Within RPBE//rev-vdW-DF2, H2 adsorbed on Rh(111) precovered with 1.9 hfac per nm² (1.57 nm² cell, hfac: hexafluoroacetylacetonate) (remark: the same calculation in rev-vdW-DF2 missed its lab check on clean surfaces; it may split as it lands; the clean surface's cell may differ in width) is found to have a change in adsorbate binding energy from the clean surface (positive = weakened, negative = strengthened) of 0.19 eV. Within optB88-vdW//rev-vdW-DF2, MoO<sub>2</sub>F<sub>2</sub> on F-precovered Mo(110) (10.7 F/nm²) (1.12 nm² cell) (remark: the same calculation in rev-vdW-DF2 missed its lab check on clean surfaces; the layer rearranges into a higher form than its reference, and a lower one may exist; it may split as it lands; the layer has a lower arrangement that the search missed) is found to have a change in adsorbate binding energy from the clean surface (positive = weakened, negative = strengthened) of 1.02 eV. Within optB88-vdW//rev-vdW-DF2, NH<sub>3</sub> adsorbed on Ru(0001) precovered with 1.3 cod per nm² (1.59 nm² cell, cod: 1,5-cyclooctadiene) (remark: the same calculation in rev-vdW-DF2 missed its lab check on clean surfaces; the clean surface's cell may differ in width) is found to have a change in adsorbate binding energy from the clean surface (positive = weakened, negative = strengthened) of 0.21 eV. SiH<sub>2</sub>Cl<sub>2</sub> on CoSi<sub>2</sub>(111), Si termination, precovered with 3.4 (EtCp) per nm² (1.49 nm² cell) was studied in rev-vdW-DF2 (remark: this method missed its lab check on clean surfaces; the layer has a lower arrangement that the search missed; the clean surface's cell may differ in width), where its change in adsorbate binding energy from the clean surface (positive = weakened, negative = strengthened) equals -0.04 eV. the SiH<sub>2</sub>Cl<sub>2</sub> adsorbate on the Si termination of TiSi<sub>2</sub>(111) (C54 structure) with an existing fluorine adlayer of 15.4 atoms nm⁻² (1.36 nm² cell) was studied in rev-vdW-DF2 (remark: this method missed its lab check on clean surfaces; the surface itself rearranges; the layer rearranges into a lower form than its reference; an adsorbed state may be short-lived; may include a further rebuilding of the surface; it binds differently on the clean surface), where its change in adsorbate binding energy from the clean surface (positive = weakened, negative = strengthened) equals 0.11 eV. Within rev-vdW-DF2, AlH(CH3) adsorbed on Al-terminated RuAl(100) precovered with 1.9 dmbd per nm² (1.61 nm² cell, dmbd: 2,3-dimethylbutadiene) (remark: this method missed its lab check on clean surfaces; the program warned about an electronic state; the clean surface's cell may differ in width) is found to have a change in adsorbate binding energy from the clean surface (positive = weakened, negative = strengthened) of -0.28 eV. Within r2SCAN+rVV10//rev-vdW-DF2, a Si<sub>3</sub>H<sub>8</sub> adsorbate on Si-terminated NbSi<sub>2</sub>(10-12) bearing 5.2 I atoms nm⁻² (1.53 nm² cell) (remark: the same calculation in rev-vdW-DF2 missed its lab check on clean surfaces; an adsorbed state may be short-lived; it may split as it lands; it binds differently on the clean surface) is found to have a change in adsorbate binding energy from the clean surface (positive = weakened, negative = strengthened) of 1.05 eV. Within optB88-vdW//rev-vdW-DF2, Ir(hfac)(CO)2 adsorbed on Ir(211) precovered with 2.2 Si per nm² (1.82 nm² cell, hfac: hexafluoroacetylacetonate) (remark: the same calculation in rev-vdW-DF2 missed its lab check on clean surfaces; an adsorbed state may be short-lived; it binds differently on the clean surface) is found to have a change in adsorbate binding energy from the clean surface (positive = weakened, negative = strengthened) of 0.72 eV. SiH<sub>3</sub>SiHSiH<sub>3</sub>* on Ni/Si-terminated NiSi(111) bearing 1.3 pre-adsorbed N,N′-diisopropylacetamidinate (iPr-amd) ligands per nm² (1.54 nm² cell, iPr-amd: N,N'-diisopropylacetamidinate) was studied in rev-vdW-DF2 (remark: this method missed its lab check on clean surfaces; an adsorbed state may be short-lived; the clean surface's cell may differ in width), where its change in adsorbate binding energy from the clean surface (positive = weakened, negative = strengthened) equals 0.23 eV. a SiH<sub>4</sub> adsorbate on Si-terminated TaSi<sub>2</sub>(10-12) bearing 6.5 I atoms nm⁻² (1.53 nm² cell) was studied in optB88-vdW//rev-vdW-DF2 (remark: the same calculation in rev-vdW-DF2 missed its lab check on clean surfaces; the surface itself rearranges; an adsorbed state may be short-lived; the search may have missed a lower arrangement of the layer; the clean surface was searched harder than the layer; it binds differently on the clean surface), where its change in adsorbate binding energy from the clean surface (positive = weakened, negative = strengthened) equals 0.42 eV. Within r2SCAN+rVV10//rev-vdW-DF2, Al(CH3)2Cl adsorbed on Al-terminated θ-CuAl2(001) precovered with 2.2 Me-amd per nm² (1.83 nm² cell, Me-amd: N,N'-dimethylacetamidinate) (remark: the same calculation in rev-vdW-DF2 missed its lab check on clean surfaces; the layer rearranges into a lower form than its reference; the clean surface's cell may differ in width) is found to have a change in adsorbate binding energy from the clean surface (positive = weakened, negative = strengthened) of -0.25 eV. Within r2SCAN+rVV10//rev-vdW-DF2, MoCl<sub>4</sub> adsorbed on the CH<sub>3</sub>-precovered Si-terminated Mo<sub>3</sub>Si(110) surface (7.4 CH<sub>3</sub>/nm²) (1.35 nm² cell) (remark: the same calculation in rev-vdW-DF2 missed its lab check on clean surfaces; it may split as it lands; the layer has a lower arrangement that the search missed; it binds differently on the clean surface) is found to have a change in adsorbate binding energy from the clean surface (positive = weakened, negative = strengthened) of 2.56 eV. Within rev-vdW-DF2, RhCl3 adsorbed on the CH3-precovered (7.9 nm⁻²), Al/Rh-terminated RhAl(110) surface (surface cell area 1.01 nm²) (remark: this method missed its lab check on clean surfaces; an adsorbed state may be short-lived; it may split as it lands) is found to have a change in adsorbate binding energy from the clean surface (positive = weakened, negative = strengthened) of 2.64 eV. Within RPBE//rev-vdW-DF2, MoCl<sub>4</sub> adsorbed at 6.5 CH<sub>3</sub> nm⁻² precoverage on the Si-terminated tetragonal MoSi<sub>2</sub>(112) surface (1.24 nm² cell) (remark: the same calculation in rev-vdW-DF2 missed its lab check on clean surfaces; the surface itself rearranges; the layer rearranges into a higher form than its reference, and a lower one may exist; it may split as it lands; the layer has a lower arrangement that the search missed; may include a further rebuilding of the surface) is found to have a change in adsorbate binding energy from the clean surface (positive = weakened, negative = strengthened) of 3.18 eV. TiI4 adsorbed on Al-terminated γ-TiAl(110) precovered with 8.8 H per nm² (1.37 nm² cell) was studied in optB88-vdW//rev-vdW-DF2 (remark: the same calculation in rev-vdW-DF2 missed its lab check on clean surfaces; it binds differently on the clean surface), where its change in adsorbate binding energy from the clean surface (positive = weakened, negative = strengthened) equals -1.68 eV. Within RPBE//rev-vdW-DF2, Co(iPr-amd)2 adsorbed on Co/Si-terminated CoSi(100) precovered with 14.1 Si per nm² (1.56 nm² cell, iPr-amd: N,N'-diisopropylacetamidinate) (remark: the same calculation in rev-vdW-DF2 missed its lab check on clean surfaces; close to its periodic image, so may depend on the cell's size; the clean surface was searched harder than the layer; may be bound too weakly, as this method favours another spin; it binds differently on the clean surface) is found to have a change in adsorbate binding energy from the clean surface (positive = weakened, negative = strengthened) of 0.84 eV. Within r2SCAN+rVV10//rev-vdW-DF2, Si2Cl6 adsorbed on Si-terminated PtSi(011) (axes b < a < c) precovered with 17.7 Pt per nm² (1.58 nm² cell) (remark: the same calculation in rev-vdW-DF2 missed its lab check on clean surfaces; it binds differently on the clean surface) is found to have a change in adsorbate binding energy from the clean surface (positive = weakened, negative = strengthened) of -0.46 eV. SiHI<sub>2</sub> adsorbate on delta-Ni<sub>2</sub>Si(100) indexed with b < a < c, Ni termination, precovered with PF<sub>3</sub> at 2.9 nm⁻² (1.05 nm² cell) was studied in rev-vdW-DF2 (remark: this method missed its lab check on clean surfaces; the layer rearranges into a higher form than its reference, and a lower one may exist; an adsorbed state may be short-lived), where its change in adsorbate binding energy from the clean surface (positive = weakened, negative = strengthened) equals 0.44 eV. Within optB88-vdW//rev-vdW-DF2, Al(CH3)3 adsorbed on Al-terminated Al3Ta(110) precovered with 8.6 Cl per nm² (1.4 nm² cell) (remark: the same calculation in rev-vdW-DF2 missed its lab check on clean surfaces; the surface itself rearranges; the layer rearranges into a lower form than its reference; an adsorbed state may be short-lived; the layer has a lower arrangement that the search missed; may include a further rebuilding of the surface; it binds differently on the clean surface) is found to have a change in adsorbate binding energy from the clean surface (positive = weakened, negative = strengthened) of 0.43 eV.